{"formula": "(010) TiZrHf2N2 surface", "sg": "No. 38", "case": "11.2 Å thick layer", "xc": "GGA-PBEsol", "near-Fermi-level density of states (DOS, window half-width ≈ 0.2 eV) [states/eV per atom]": 0.775}
{"formula": "TaRh", "sg": "P4/mmm", "case": "(101) surface, 18.2 Å film", "xc": "r²SCAN", "near-Fermi-level density of states (DOS, window half-width ≈ 0.2 eV) [states/eV per atom]": 0.722}
{"formula": "Ru2ZnO6", "sg": "P42/mnm", "case": "(100) surface, 9.1 Å film", "xc": "GGA-PBEsol", "near-Fermi-level density of states (DOS, window half-width ≈ 0.2 eV) [states/eV per atom]": 0.567}
{"formula": "NbO2", "sg": "No. 2", "xc": "vdW-DF2", "near-Fermi-level density of states (DOS, window half-width ≈ 0.2 eV) [states/eV per atom]": 0.262}
{"formula": "(11-20) Zn4Pd2Pt3 surface", "sg": "No. 164", "case": "4.3 Å thick layer", "xc": "HSE", "near-Fermi-level density of states (DOS, window half-width ≈ 0.2 eV) [states/eV per atom]": 0.305}
{"formula": "(001) SnZnCa surface", "sg": "No. 62", "case": "7.9 Å thick layer", "xc": "GGA-PBEsol", "near-Fermi-level density of states (DOS, window half-width ≈ 0.2 eV) [states/eV per atom]": 0.280}
{"formula": "HfN", "sg": "No. 194", "xc": "HSE", "near-Fermi-level density of states (DOS, window half-width ≈ 0.2 eV) [states/eV per atom]": 0.101}
{"formula": "(110) Ga2AuRhSr surface", "sg": "No. 129", "case": "6.5 Å thick layer", "xc": "rev-vdW-DF2", "near-Fermi-level density of states (DOS, window half-width ≈ 0.2 eV) [states/eV per atom]": 0.544}
{"formula": "(110) InRh2Y3 surface", "sg": "No. 123", "case": "9.5 Å thick layer", "xc": "GGA-PBEsol", "remark": "doubtful", "near-Fermi-level density of states (DOS, window half-width ≈ 0.2 eV) [states/eV per atom]": 0.781}
{"formula": "(11-20) Ga6PdPtBa2 surface", "sg": "No. 166", "case": "9.8 Å thick layer", "xc": "WC", "remark": "doubtful: the cell's symmetry or starting geometry may have kept it from a lower structure", "near-Fermi-level density of states (DOS, window half-width ≈ 0.2 eV) [states/eV per atom]": 0.439}
{"formula": "Hf5Fe4Zn", "sg": "P4/mmm", "case": "(110) surface, 8.8 Å film", "xc": "HSE", "near-Fermi-level density of states (DOS, window half-width ≈ 0.2 eV) [states/eV per atom]": 0.556}
{"formula": "(100) FeInCu2Se4 surface", "sg": "No. 121", "case": "11.3 Å thick layer", "xc": "GGA-PBEsol", "near-Fermi-level density of states (DOS, window half-width ≈ 0.2 eV) [states/eV per atom]": 0.497, "spin polarisation near the Fermi level [%]": -24.99, "maximum local spin moment [μ_B]": 3.119}
{"formula": "GaCuNb4C2", "sg": "No. 187", "xc": "r²SCAN", "near-Fermi-level density of states (DOS, window half-width ≈ 0.2 eV) [states/eV per atom]": 0.390}
{"formula": "ReMoS3Te", "sg": "No. 6", "case": "free-standing 2D crystal, 3 layers thick", "xc": "vdW-DF2", "remark": "doubtful: the cells may differ in a second way, such as a distortion that only some of them made, so their differences needn't come from the stated change", "near-Fermi-level density of states (DOS, window half-width ≈ 0.2 eV) [states/eV per atom]": 0.635}
{"formula": "(100) AgPdSrAs2 surface", "sg": "No. 129", "case": "8.8 Å thick layer", "xc": "HSE", "near-Fermi-level density of states (DOS, window half-width ≈ 0.2 eV) [states/eV per atom]": 0.253}
{"formula": "(001) epsilon-SnCu3 surface", "sg": "No. 59", "case": "4.8 Å thick layer", "xc": "r2SCAN+SOC", "remark": "doubtful", "near-Fermi-level density of states (DOS, window half-width ≈ 0.2 eV) [states/eV per atom]": 0.324}
{"formula": "(100) Au2InSb surface", "sg": "No. 59", "case": "8.7 Å thick layer", "xc": "r²SCAN", "near-Fermi-level density of states (DOS, window half-width ≈ 0.2 eV) [states/eV per atom]": 0.308}
{"formula": "TiNb", "sg": "P4/mmm", "case": "(110) surface, 12.1 Å film", "xc": "GGA-PBEsol", "near-Fermi-level density of states (DOS, window half-width ≈ 0.2 eV) [states/eV per atom]": 1.560}
{"formula": "MnCr2", "case": "(0001) surface slab, slab thickness ca. 12 Å, Miller indices {111} referred to the underlying cubic lattice", "xc": "GGA-PBEsol", "near-Fermi-level density of states (DOS, window half-width ≈ 0.2 eV) [states/eV per atom]": 1.330}
{"formula": "CuSc2Ge2", "sg": "No. 12", "xc": "vdW-DF3-opt1", "near-Fermi-level density of states (DOS, window half-width ≈ 0.2 eV) [states/eV per atom]": 0.633}
{"formula": "TiPtCuAl", "sg": "F-43m", "xc": "r2SCAN+SOC", "near-Fermi-level density of states (DOS, window half-width ≈ 0.2 eV) [states/eV per atom]": 0.358, "average vF [10⁵ m/s]": 2.545}
{"formula": "Sr4Sb2N", "case": "(100) film, about 10 Å thick (on the ordered crystal's own axes)", "xc": "BEEF-vdW", "near-Fermi-level density of states (DOS, window half-width ≈ 0.2 eV) [states/eV per atom]": 1.076}
{"formula": "ScTe3", "sg": "No. 63", "case": "free-standing 2D crystal, 2 layers thick", "xc": "rVV10", "near-Fermi-level density of states (DOS, window half-width ≈ 0.2 eV) [states/eV per atom]": 0.306}
{"formula": "MgNi4P2", "sg": "R-3m", "case": "(11-20) surface, 9.4 Å film", "xc": "r²SCAN", "near-Fermi-level density of states (DOS, window half-width ≈ 0.2 eV) [states/eV per atom]": 0.624}
{"formula": "GaCuMn", "sg": "No. 194", "xc": "GGA-PBEsol", "near-Fermi-level density of states (DOS, window half-width ≈ 0.2 eV) [states/eV per atom]": 0.577, "spin polarisation near the Fermi level [%]": -32.93, "GH [GPa]": 71.28, "Hill-averaged Young's modulus [GPa]": 181.4, "elastic stiffness constant C11 [GPa]": 245.6, "elastic stiffness constant C12 [GPa]": 99.45}
{"formula": "(101) RhCaSb2 surface", "sg": "No. 129", "case": "7.9 Å thick layer", "xc": "r2SCAN+rVV10", "remark": "doubtful", "near-Fermi-level density of states (DOS, window half-width ≈ 0.2 eV) [states/eV per atom]": 0.232}
{"formula": "Au3In3BiSb2", "sg": "P3m1", "case": "(11-20) surface, 4.6 Å film", "xc": "r²SCAN", "remark": "doubtful", "near-Fermi-level density of states (DOS, window half-width ≈ 0.2 eV) [states/eV per atom]": 0.504}
{"formula": "PtScMg", "case": "(001) surface slab, thickness: approx. 8 Å, indexing: ordered cell, substitution: Hf for outermost Sc", "xc": "HSE", "near-Fermi-level density of states (DOS, window half-width ≈ 0.2 eV) [states/eV per atom]": 0.607}
{"formula": "(100) Au2GeSb surface", "sg": "No. 59", "case": "12.5 Å thick layer", "xc": "GGA-PBEsol", "near-Fermi-level density of states (DOS, window half-width ≈ 0.2 eV) [states/eV per atom]": 0.429}
{"formula": "(100) Au2K2Cs surface", "sg": "No. 36", "case": "7.7 Å thick layer", "xc": "r²SCAN", "near-Fermi-level density of states (DOS, window half-width ≈ 0.2 eV) [states/eV per atom]": 0.548}
{"formula": "ordered Hf0.5Zr0.5Ga", "sg": "No. 119", "xc": "GGA-PBEsol", "near-Fermi-level density of states (DOS, window half-width ≈ 0.2 eV) [states/eV per atom]": 0.519, "GH [GPa]": 82.25, "Hill-averaged Young's modulus [GPa]": 203.6, "elastic stiffness constant C11 [GPa]": 208.9, "elastic stiffness constant C12 [GPa]": 97.58, "elastic stiffness constant C13 [GPa]": 66.85}
{"formula": "(0001) Ga3Fe2 surface", "sg": "No. 164", "case": "14.6 Å thick layer", "xc": "HSE", "near-Fermi-level density of states (DOS, window half-width ≈ 0.2 eV) [states/eV per atom]": 0.308, "spin polarisation near the Fermi level [%]": -16.23, "maximum local spin moment [μ_B]": 3.015}